cleavage by F⁻ in water of the Si–N bond of a corner SiF-NH unit in the silicon nitride cage cluster Si₄(NH)₆ with its remaining corners capped by H, 3 further explicit waters, etchant at 1 mol/L, associative path; ωB97M-V/C-PCM//B3LYP-D4 (remark: this method missed its lab check; in ωB97M-V/SMD it lies below a neighboring minimum, so is no barrier from that side); free energy of the third transition state (Si-N bond breaking) with respect to the isolated reactants at 25 °C: 41.8 kJ/mol
Si₂₇C₁₈O₄₅H₅₄ model of porous organosilicate glass (SiCOH) with two methyls for every three silicon atoms, reaction Si-CH3 + HF → Si-F + CH4 of one molecule with one Si-CH3 bond, at one 1.84 Å bond picked for a low transition state, with the attacked Si bonded to O at 1.62, O at 1.62, O at 1.63 and C at 1.84 Å, and the leaving C to H at 1.09, H at 1.09, H at 1.10 and Si at 1.84 Å at angles of 110°, 111° and 111° to the bond; r2SCAN+rVV10 (remark: the glass is a bond-switching model); ZPE correction to the energy of the reactant complex (relative to the isolated molecule and pristine glass): 0.08 eV; ZPE(TS) − ZPE(free gas) − ZPE(empty glass): -0.02 eV; ZPE correction to the reaction energy (relative to the free gas and the empty glass, by-product removed to the gas phase): 0.04 eV
gas-phase reaction Hf(CH3)2Cp2 → Hf(cyclo[CCHCHCHCH])(CH3)Cp + CH4; ωB97M(2)//PBE0-D3(BJ) (remark: the same calculation in ωB97M-V missed its lab check on main-group barriers); single-step activation enthalpy at 298 K: 238.5 kJ/mol
gas-phase reaction FeF(CO)₂⁻ → Fe(CO)₂⁻ + F; ωB97M-V//ωB97X-D3(BJ) (remark: not checked against measurements; unsure, as CCSD(T) disagrees; spin-contaminated; a ground state's spin is unsure); energy change on dissociation at 0 K: 5.87 eV
clean TiN(100) surface, HfCl4 adsorbed, 1.16 nm² cell; transition-state theory on optB88-vdW//r2SCAN+rVV10 (remark: not checked against measurements); kB T² d ln k_des/dT for molecular desorption at 250 °C: 3.23 eV; log10 of the molecular desorption rate constant in s⁻¹ at 150 °C: -20.2; log10 of the molecular desorption rate constant in s⁻¹ at 250 °C: -12.8; log10 of the molecular desorption rate constant in s⁻¹ at 350 °C: -7.8; log10 of the molecular desorption rate constant in s⁻¹ at 450 °C: -4.3
bare Ru(0001), reaction MoCl5 → MoCl4* + Cl* at a full inhibitor layer of aniline (bound by aniline → C6H6N* + ½ H2; 1.9 per nm²), less one molecule per cell,, 1.57 nm² cell, gas at 10 Pa; transition-state theory on r2SCAN+rVV10 (remark: not checked against measurements; an unconfirmed saddle; other bonds change too; with estimated vibrations); Arrhenius activation energy of the surface reaction starting from the adsorbed state at 400 °C: 0.24 eV; log10 of the prefactor of the reaction from the adsorbed state in s⁻¹ at 400 °C: 13.2; decadic logarithm of the rate coefficient in s⁻¹ for reaction out of the adsorbed state at 400 °C: 11.4; lg(k_rev/s⁻¹), T = 400 °C: 7.8; log10 of the gross forward rate per site in s⁻¹ at 400 °C, not corrected for the reverse reaction: 4.1
titanium–yttrium neutral-atom pair in isolation, lowest electronic state found, the interaction energy over the bare nuclei's repulsion; scalar-relativistic r2SCAN (remark: not checked against measurements; r2SCAN's free Ti atom has a configuration that isn't the lowest in CCSD(T)); Coulomb screening factor for atoms 0.9 Å apart: 0.0141; Coulomb screening factor for atoms 1 Å apart: 0.00995; Coulomb screening factor for atoms 1.1 Å apart: 0.00696; Coulomb screening factor for atoms 1.2 Å apart: 0.00487; Coulomb screening factor for atoms 1.3 Å apart: 0.00336; Coulomb screening factor for atoms 1.4 Å apart: 0.00226
vacant O site with nitrogen introduced, located close to where amorphous Al₂O₃ meets the (001) face of bixbyite In₂O₃, 0.1 Å into the amorphous Al2O3 from interface 1; HISS (remark: one site in one model; includes a wider rearrangement of the stack; not checked against measurements); N binding energy at fixed charge state q = +1 (free-atom reference, positive = bound): 3.39 eV; N binding energy at fixed charge state q = 0 (free-atom reference, positive = bound): 3.59 eV; E_bind(N) (isolated-atom reference, exothermic positive, EF = E_CBM of bixbyite In₂O₃): 4.79 eV
ZrO₂ (polar orthorhombic, Pca2_1) co-doped with La on 6.25% and Ge on 3.12% of cation sites, with charge-compensating vacancies on 1.56% of the O sublattice, stress-free, one quasi-random Zr29La2GeO63 cell, uniform polarization reversal with oxygen crossing the cation planes, through Pbcm; r2SCAN+rVV10; mean displacement of the anion sublattice relative to the cation sublattice: 0.801 Å; effective charge of an anion over its travel: -2.00 e
electron-induced dipolar dissociation of gaseous CHClI into Cl⁻ and CHI⁺; B2GP-PLYP-D3(BJ)//ωB97X-D3(BJ) (remark: not checked against measurements); thermodynamic energy threshold E_thr at 0 K: 8.68 eV
TiCl₃* → TiCl₂* + Cl* on Si-terminated C54-TiSi₂(111) (13.2 preadsorbed Si/nm²), 1.36 nm² cell; optB88-vdW//rev-vdW-DF2 (remark: this method puts whole depositions too far uphill; the surface itself rearranges; an adsorbed state may be short-lived; the search may have missed a lower arrangement of the layer); reaction energy at infinite separation of the adsorbed species: -0.15 eV
monoclinic hafnium oxide in P2₁/c, V_O center, on the O site with 4 Hf neighbours at a mean 2.20 Å, net spin 1 μB at charge +1 and 0 μB at charge 0, in a metastable form at charge +1; DFT (r2SCAN) (remark: such energies were too low in their lab check); vertical PL energy, conduction band electron captured by the defect at q = +1: 0.71 eV; vertical optical transition energy for electron ionization at q = 0: 2.59 eV
substitutional Cl on the O site in amorphous Ga-Zn-O (Ga:Zn = 1:2), at an O site originally bonded to Zn at 1.90 Å, Zn at 1.92 Å, Zn at 1.95 Å, Zn at 2.04 Å, Fermi level at the conduction band minimum, against ½Cl2 and ½O2; HISS (remark: a learned potential made the glass; not checked against measurements; one site in one model); energy of formation for charge state -1: 2.50 eV
zinc and silicon co-doped Al₀.₇₅Sc₀.₂₅N, rocksalt phase, at 2.08% and 2.08% of the cation sites, respectively, stress-free, one quasi-random Al34Sc12SiZnN48 cell; r2SCAN+rVV10; unit-cell volume per cation site: 18.15 Å³
clean α-Al₂O₃(0001), surface Al atom (bonded to 3 O, and to F of the adsorbate; 0.2 Å above the adsorbate-free surface's top heavy atom) beside intact adsorbed SF6, coverage 0.73 per nm²; HSE06 ΔSCF on r2SCAN+rVV10 geometries (remark: its lab check passed, but had no case like this; its calibration, in a metal, may not carry over); Al 2p3/2 core-level binding energy (CLBE, from the surface's pre-adsorption vacuum level, aligned to one measured peak): 79.01 eV
gas-phase reaction InMe2(NHiPr) → InHMe2 + HN=CMe2; transition-state theory on r2SCAN-D4//PBE0-D3(BJ) (remark: not checked against measurements); log10(k∞/s⁻¹) at 200 °C: 1.2; log10(k∞/s⁻¹) at 300 °C: 3.3; log10(k∞/s⁻¹) at 400 °C: 4.8
the reaction AlHI* → AlI* + H* on Al/Ni-terminated NiAl(110); RPBE//rev-vdW-DF2 (remark: this method puts whole depositions too far uphill); reaction energy at infinite separation of the adsorbed species: -0.15 eV
ScSi in Cmcm, jump of one host Si atom into a neighboring Si vacancy, 2.43 Å jump with fractional vector 0, -0.16, -0.5; DFT (r2SCAN) (remark: not checked against measurements; not relaxed in its magnetic state); migration barrier: 0.67 eV
melt-quenched amorphous InGaZnO₄ (quench rate 3 K/ps), O atom (bonded to 3 In at 2.06 to 2.14 Å), defect-free, quenched sample 5; r2SCAN with semicore states (remark: such values missed their lab check; a learned potential made the glass); ¹⁷O quadrupolar coupling constant C_Q: 4.64 MHz
reaction Co(CH3CH(CH3)NCHCHNC(CH3)CH3)(iPr-dad)* → Co(iPr-dad)* + CH3CH(CH3)NCHCHNC(CH3)CH3* on Al/Co-terminated CoAl(110), iPr-dad: 1,4-diisopropyl-1,4-diazabutadiene; RPBE//rev-vdW-DF2 (remark: this method puts whole depositions too far uphill; the program warned about an electronic state); reaction energy at infinite separation of the adsorbed species: -0.65 eV
amorphous In-Zn-O with In:Zn = 1:1, O atom (bonded to 3 In at 2.02 to 2.27 Å), defect-free, quenched sample 2; r2SCAN with semicore states (remark: such values missed their lab check; a learned potential made the glass); ¹⁷O quadrupolar coupling constant C_Q: 6.06 MHz
Al8Mo3 in C2/m, Al-site Cl, the 4i Al site whose nearest neighbor is Al at 2.68 Å, cell with β = 101°; RPBE (remark: not checked against measurements; may not be converged with the cell's size); formation energy relative to the most stable Cl site in the extreme Al-rich limit, where a native defect has zero formation energy: 2.43 eV; formation energy relative to the most stable Cl site in the extreme Mo-rich limit, where a native defect has zero formation energy: 0.06 eV; formation energy relative to the most stable Cl site, at the midpoint of the chemical potential range: 0.80 eV
first transition state in the aqueous oxidation of the Si-Ge bond of Si(OH)3-GeH3 (a cluster model of SiGe) by peracetic acid, 3 further explicit waters, etchant at 1 mol/L, multistep oxidation; at this point: Si-O forms and H transfer; B3LYP-D4/C-PCM; Si-Ge bond distance (bond to the leaving group): 2.424 Å; imag. freq. (abs. value): 150 cm^-1; interatomic distance r(Si-O) for the developing bond: 1.907 Å; angle θ between the incipient bond and the bond to the leaving group (LG): 81 °
ordered Hf₀.₅Zr₀.₅O₂ in Pc, C_O center, polar orthorhombic phase, Hf and Zr in alternate (001) planes, charge -1, spin 1/2, on the O site with 2 Hf and 2 Zr at a mean 2.19 Å, about C1 symmetry, nucleus: Hf with 6 O at 2.08 to 2.31 Å and 1 C at 2.23 Å, 2.23 Å from the atom with the most spin; r2SCAN on HSE06 geometries (remark: this charge is never the stable one); atomic spin population (Voronoi partitioning): 0.040 electrons
amorphous indium gallium zinc oxide with an atomic ratio of In:Ga:Zn = 1:1:2, O atom (bonded to 2 Ga and 1 Zn; 3.44 Å from the defect) at an O vacancy (charge 0; the missing O was bonded to 1 In, 1 Ga and 2 Zn; nearest metals Zn at 1.8 Å, Ga at 2.1 Å, In at 2.5 Å, Zn at 2.6 Å and Zn at 2.9 Å); DFT (r2SCAN) (remark: not checked against measurements; a learned potential made the glass; with the core hole its sign may differ); initial-state O 1s core-level binding energy shift relative to the O average in the defect-free film: 0.30 eV; O 1s BE shift (initial state only, same atom, defective minus pristine): 0.06 eV
an α-In2Se3-type monolayer of In2S3, at -1% biaxial strain, in a form with sixfold metals and the middle anion centred (AbCaB), on the polar form's lattice; DFT (LDA) (remark: not checked against measurements); relative energy with respect to the polar structure: -50.01 meV per 5-atom cell
niobium carbide in Fm3̄m, H bound to the C vacancy; RPBE on rescaled r2SCAN geometries (remark: not checked against measurements); log₁₀ cv for 50% H trapping at 100 °C (cv in vacancies per host atom): -28.4; log₁₀ cv for 50% H trapping at 400 °C (cv in vacancies per host atom): -15.7; log₁₀ cv for 50% H trapping at 800 °C (cv in vacancies per host atom): -9.9
reactant complex of the gas-phase oxidative addition Ru(CH3)Cp(CO) + SiH2Cl2 → Ru(SiH2Cl)(CH3)CpCl(CO), singlet; r2SCAN-D4//ωB97X-D3(BJ) (remark: not checked against measurements); enthalpy at 298 K with respect to the infinitely separated reactants: -185.5 kJ/mol
a free-standing (-111) film of 6 cation layers cut from monoclinic (P21/c) Hf0.5Zr0.5O2, Hf and Zr in alternate planes, bare, doped with 1 Sr for Hf and 1 O vacancy per 44 Å² cell, dopants in the outermost cation layer; r2SCAN on r2SCAN+rVV10 geometries (remark: not checked against measurements); doping reaction energy (reactant: rock-salt SrO, by-product: monoclinic HfO₂): -0.892 eV per Sr; change in the vacuum level difference across the slab relative to the undoped slab (surface closer to the dopants minus surface farther away): -1.29 eV
pristine Cu₂O(111), ordered monolayer of the carboxylic acid C7H6O2 (R-COOH → RCOO* + H*, R = phenyl, H* on a surface anion), 3.23 molecules per nm², 1 per cell; BEEF-vdW on rev-vdW-DF2 geometries (remark: not checked against measurements; a non-stoichiometric surface may be more stable; protons moved, so the layer isn't quite the equation's product; includes a rearrangement of the surface); monolayer formation energy per molecule from the uncoated substrate and the vapor (negative values favorable): -1.56 eV
wurtzite AlN in P63mc, In on Al's site, neutral, averaged over directions; r2SCAN + T-matrix and Boltzmann transport (remark: this method missed its lab check); κph (T = 300 K, n_def = 1 × 10¹⁷ cm⁻³): 342 W m⁻¹ K⁻¹; κ_lat(300 K) at a defect concentration of 1×10¹⁸ cm⁻³: 327 W m⁻¹ K⁻¹; phonon thermal conductivity at 300 K and a defect density of 1 × 10¹⁹ cm⁻³: 264 W m⁻¹ K⁻¹; phonon thermal conductivity at 300 K and a defect density of 1 × 10²⁰ cm⁻³: 139 W m⁻¹ K⁻¹; κL at 300 K with 1 × 10²¹ defects/cm³: 42.9 W m⁻¹ K⁻¹
tantalum carbide in Fm3̄m, copper diffusion via vacancies, on C's site, paired with a vacancy of C; PBEsol on r2SCAN geometries (remark: the same calculation in r2SCAN missed its lab check); extrinsic diffusion activation energy (fixed vacancy concentration): 2.82 eV